| compound | space group | case | functional | remark | result |
|---|---|---|---|---|---|
| eta-Ta2N3 | Pnma | holes | r2SCAN + spin-orbit coupling | The undoped crystal's own electrons and holes change the coefficient by 10 μV/K or more up to 10²¹ per cm³ at 300 K, up to 10²¹ at 600 K and up to 10²¹ at 900 K, and the second set's often at heavier doping and lower temperature too. Those values hang on the overlap, and on giving electrons and holes the same relaxation time. r2SCAN can close a real gap. HSE06 gives these bands no gap | thermoelectric power at 600 K and a carrier density of 1e+18 cm⁻³ 11 uV/K; thermoelectric power at 600 K and a carrier density of 1e+19 cm⁻³ 11 uV/K; thermoelectric power at 600 K and a carrier density of 1e+20 cm⁻³ 11 uV/K; thermoelectric power at 600 K and a carrier density of 1e+21 cm⁻³ 9 uV/K |
| (H$_{3}$O)$_{2}$ZrF$_{6}$ | C2/c | valence-band holes | r2SCAN + spin-orbit coupling | The holes are so heavy that they may hop rather than move in bands, which the calculation assumes | thermoelectric power at 600 K and a carrier density of 1e+18 cm⁻³ 869 uV/K; thermoelectric power at 600 K and a carrier density of 1e+19 cm⁻³ 671 uV/K; thermoelectric power at 600 K and a carrier density of 1e+20 cm⁻³ 472 uV/K; thermoelectric power at 600 K and a carrier density of 1e+21 cm⁻³ 271 uV/K |
| Ag$_{2}$MgSiSe$_{4}$ | I$\bar{4}$2m | CB electrons | r2SCAN + spin-orbit coupling | - | thermoelectric power at 600 K and a carrier density of 1e+18 cm⁻³ -362 uV/K; thermoelectric power at 600 K and a carrier density of 1e+19 cm⁻³ -178 uV/K; thermoelectric power at 600 K and a carrier density of 1e+20 cm⁻³ -57 uV/K |
| Sr2Ti7O16 | R-3 | electrons | r2SCAN + spin-orbit coupling | The electrons are so heavy that they may hop rather than move in bands, which the calculation assumes | thermoelectric power at 600 K and a carrier density of 1e+18 cm⁻³ -862 uV/K; thermoelectric power at 600 K and a carrier density of 1e+19 cm⁻³ -664 uV/K; thermoelectric power at 600 K and a carrier density of 1e+20 cm⁻³ -465 uV/K; thermoelectric power at 600 K and a carrier density of 1e+21 cm⁻³ -265 uV/K |
| Ti$_{3}$O$_{3}$N$_{2}$ | Cmcm | valence-band holes | HSE06 + spin-orbit coupling | - | thermoelectric power at 600 K and a carrier density of 1e+18 cm⁻³ 570 uV/K; thermoelectric power at 600 K and a carrier density of 1e+19 cm⁻³ 374 uV/K; thermoelectric power at 600 K and a carrier density of 1e+20 cm⁻³ 189 uV/K; thermoelectric power at 600 K and a carrier density of 1e+21 cm⁻³ 72 uV/K |
| SrZn(CO$_{3}$)$_{2}$ | R$\bar{3}$ | valence-band holes | r2SCAN + spin-orbit coupling | - | thermoelectric power at 600 K and a carrier density of 1e+18 cm⁻³ 819 uV/K; thermoelectric power at 600 K and a carrier density of 1e+19 cm⁻³ 620 uV/K; thermoelectric power at 600 K and a carrier density of 1e+20 cm⁻³ 422 uV/K; thermoelectric power at 600 K and a carrier density of 1e+21 cm⁻³ 227 uV/K |
| akimotoite (magnesium metasilicate) | - | CB electrons | HSE06 + spin-orbit coupling | - | thermoelectric power at 600 K and a carrier density of 1e+18 cm⁻³ -465 uV/K; thermoelectric power at 600 K and a carrier density of 1e+19 cm⁻³ -270 uV/K; thermoelectric power at 600 K and a carrier density of 1e+20 cm⁻³ -104 uV/K |
| Sr2InNbO6 | P21/c | holes | r2SCAN + spin-orbit coupling | - | thermoelectric power at 600 K and a carrier density of 1e+18 cm⁻³ 826 uV/K; thermoelectric power at 600 K and a carrier density of 1e+19 cm⁻³ 628 uV/K; thermoelectric power at 600 K and a carrier density of 1e+20 cm⁻³ 430 uV/K; thermoelectric power at 600 K and a carrier density of 1e+21 cm⁻³ 236 uV/K |
| CaBi$_{2}$PdO$_{6}$ | R3 | valence-band holes | HSE06 + spin-orbit coupling | - | thermoelectric power at 600 K and a carrier density of 1e+18 cm⁻³ 727 uV/K; thermoelectric power at 600 K and a carrier density of 1e+19 cm⁻³ 529 uV/K; thermoelectric power at 600 K and a carrier density of 1e+20 cm⁻³ 334 uV/K; thermoelectric power at 600 K and a carrier density of 1e+21 cm⁻³ 158 uV/K |
| Y3CuO6 | P-1 | electrons | r2SCAN + spin-orbit coupling | The undoped crystal's own electrons and holes change the coefficient by 10 μV/K or more up to 10¹⁹ per cm³ at 900 K, and the second set's often at heavier doping and lower temperature too. Those values hang on the gap, and on giving electrons and holes the same relaxation time. r2SCAN usually makes a gap too narrow. HSE06 gives these bands a gap of 2.26 eV | thermoelectric power at 600 K and a carrier density of 1e+18 cm⁻³ -714 uV/K; thermoelectric power at 600 K and a carrier density of 1e+19 cm⁻³ -516 uV/K; thermoelectric power at 600 K and a carrier density of 1e+20 cm⁻³ -320 uV/K; thermoelectric power at 600 K and a carrier density of 1e+21 cm⁻³ -134 uV/K |
| SrErCuS$_{3}$ | Cmcm | valence-band holes | r2SCAN + spin-orbit coupling | - | thermoelectric power at 600 K and a carrier density of 1e+18 cm⁻³ 666 uV/K; thermoelectric power at 600 K and a carrier density of 1e+19 cm⁻³ 469 uV/K; thermoelectric power at 600 K and a carrier density of 1e+20 cm⁻³ 279 uV/K; thermoelectric power at 600 K and a carrier density of 1e+21 cm⁻³ 121 uV/K |
| SiO$_{2}$ (silica) | P6$_{3}$22 | CB electrons | HSE06 + spin-orbit coupling | - | thermoelectric power at 600 K and a carrier density of 1e+18 cm⁻³ -510 uV/K; thermoelectric power at 600 K and a carrier density of 1e+19 cm⁻³ -314 uV/K; thermoelectric power at 600 K and a carrier density of 1e+20 cm⁻³ -136 uV/K |
| ordered ZnGe$_{0.5}$Si$_{0.5}$As$_{2}$ | I$\bar{4}$ | CB electrons | HSE06 + spin-orbit coupling | - | thermoelectric power at 600 K and a carrier density of 1e+18 cm⁻³ -473 uV/K; thermoelectric power at 600 K and a carrier density of 1e+19 cm⁻³ -284 uV/K; thermoelectric power at 600 K and a carrier density of 1e+20 cm⁻³ -142 uV/K; thermoelectric power at 600 K and a carrier density of 1e+21 cm⁻³ -72 uV/K |
| Bi$_{6}$GeSe$_{10}$ | R$\bar{3}$m | CB electrons | r2SCAN + spin-orbit coupling | The undoped crystal's own electrons and holes change the coefficient by 10 μV/K or more up to 10¹⁸ per cm³ at 300 K, up to 10¹⁹ at 600 K and up to 10¹⁹ at 900 K, and the second set's often at heavier doping and lower temperature too. Those values hang on the gap, and on giving electrons and holes the same relaxation time. r2SCAN usually makes a gap too narrow. HSE06 gives these bands a gap of 0.18 eV | thermoelectric power at 600 K and a carrier density of 1e+18 cm⁻³ -92 uV/K; thermoelectric power at 600 K and a carrier density of 1e+19 cm⁻³ -152 uV/K; thermoelectric power at 600 K and a carrier density of 1e+20 cm⁻³ -86 uV/K |
| ordered W$_{0.25}$Mo$_{0.75}$Te$_{0.5}$Se$_{1.5}$ | P3m1 | CB electrons | r2SCAN + spin-orbit coupling | The undoped crystal's own electrons and holes change the coefficient by 10 μV/K or more up to 10¹⁸ per cm³ at 600 K and up to 10¹⁹ at 900 K, and the second set's often at heavier doping and lower temperature too. Those values hang on the gap, and on giving electrons and holes the same relaxation time. r2SCAN usually makes a gap too narrow. HSE06 gives these bands a gap of 0.83 eV | thermoelectric power at 600 K and a carrier density of 1e+18 cm⁻³ -427 uV/K; thermoelectric power at 600 K and a carrier density of 1e+19 cm⁻³ -434 uV/K; thermoelectric power at 600 K and a carrier density of 1e+20 cm⁻³ -247 uV/K; thermoelectric power at 600 K and a carrier density of 1e+21 cm⁻³ -104 uV/K |
| ordered CdSnAs$_{1.5}$P$_{0.5}$ | C2 | valence-band holes | r2SCAN + spin-orbit coupling | The undoped crystal's own electrons and holes change the coefficient by 10 μV/K or more up to 10¹⁸ per cm³ at 300 K, up to 10¹⁹ at 600 K and up to 10¹⁹ at 900 K, and the second set's often at heavier doping and lower temperature too. Those values, of which some even have their sign reversed, hang on the gap, and on giving electrons and holes the same relaxation time. r2SCAN usually makes a gap too narrow. HSE06 gives these bands a gap of 0.50 eV | thermoelectric power at 600 K and a carrier density of 1e+18 cm⁻³ -29 uV/K; thermoelectric power at 600 K and a carrier density of 1e+19 cm⁻³ 317 uV/K; thermoelectric power at 600 K and a carrier density of 1e+20 cm⁻³ 193 uV/K; thermoelectric power at 600 K and a carrier density of 1e+21 cm⁻³ 82 uV/K |